Simulation summary

Crystal	Space group	System	Functional	Remark	Energy of substitution [eV]
In4Al4P7As	Pm	Ga substituting for In (site 3 of 4), 1 in 8	HSE06	doubtful: it includes the strain energy of another functional's geometry	-0.35
Sc2VAlO6	R3	Zr_V, 1 in 4	r2SCAN	-	-1.97
As2SSe2	C2/m	Te_Se (3-fold site), 1 in 12	rVV10	-	0.34
Ta2NbVN4	P-6m2	Mo_V, 1 in 4	r2SCAN+rVV10	-	1.38
TaGeTe4	-	Si substituting for Ge in a sheet, 1 in 6	LDA	doubtful: it includes the strain energy of another functional's geometry	0.13
Rb2NbCl6	Fm-3m	Sb_Nb, 1 in 4	r2SCAN+SOC	-	2.06
Pt2Ge	I4/mmm	Sb_Ge, 1 in 8	r2SCAN+SOC	-	0.64
PdZrWSe6	-	Cl_Se (site 4 of 6) in a sheet, 1 in 18	PBEsol	-	0.01
Ta2W2Mo	R-3m	Hf_W, 1 in 14	SevenNet-l3i5 (machine-learned potential)	-	0.70
SrTiPt2Al	I-4m2	Sn_Al, 1 in 5	PBEsol	-	0.42
NaBa4B3N6	Im-3m	P_N, 1 in 12	PBEsol	-	1.65
SrRu4Sb12	Im-3	Ga_Sb, 1 in 24	PBEsol	-	0.83
W3MoCu2Al10	P4/mmm	Zn substituting for Al (next to 6 Al, 2 Cu, 1 Mo and 3 W), 1 in 20	r2SCAN	-	0.68
Ca3Ag2Zn	P4/mmm	Zr_Ca (next to 4 Ag and 4 Zn), 1 in 12	HSE06	-	0.41
Zr3IrRhAuZn3	P3	Fe_Ir, 1 in 6	r2SCAN+rVV10	doubtful: it includes the strain energy of another functional's geometry	2.21
HfPtSi	Pnma	Bi_Hf, 1 in 8	PBEsol	-	4.45
Ca10Bi4O3	I4/mmm	N substituting for O (6-fold site), 1 in 6	LDA	doubtful	2.20
pyrite-type GeN2	-	Se_N, 1 in 16	LDA	-	6.20
MgHgSe2	Pmn21	I substituting for Se (next to 1 Hg and 3 Mg), 1 in 16	SCAN+rVV10	doubtful: it includes the strain energy of another functional's geometry	0.73
FeMnAl2	P4/mmm	Ni_Fe, 1 in 8	PBEsol	-	-0.73
Hf3Mn2Ag	P4/mmm	Zn substituting for Ag, 1 in 4	vdW-DF2	-	-0.02
Ba4SrGaAl5	P-6m2	In_Ga, 1 in 4	SevenNet-l3i5 (machine-learned potential)	-	-0.38
Y2Zn4GaAl3	P-4m2	Sn substituting for Ga, 1 in 4	r2SCAN-L	doubtful: it includes the strain energy of another functional's geometry	0.55
D019 MoCo3	-	Y_Mo, 1 in 6	PET-OMat-S (machine-learned potential)	-	0.98